Calculated properties

polar orthorhombic HfO2 with Si substituting for 6.25% of the cations, film orientation (001), biaxial strain -3%, one Hf30Si2O64 SQS, switching path: uniform, via Pbcm, oxygen through the cation planes by PBEsol (remark: not checked against measurements) => activation barrier for ferroelectric switching 138.7 meV per formula unit, energy of the switched state relative to the initial state, with the dopant sites unchanged 0.4 meV per formula unit, P_sp (half the switching charge along c) 73.1 μC/cm2